DFT results

With r2SCAN, we obtain for the (100) surface of tetragonal Mg4PtCu (I422) (t_film = 12.8 Å) a work function Φ of 3.42 eV.

Calculations on tetragonal Hf2RhZn (P4/mmm) with PBEsol yield a lowest q = 0 optical phonon frequency ν_opt (minus sign if imaginary) of 89.57 cm⁻¹.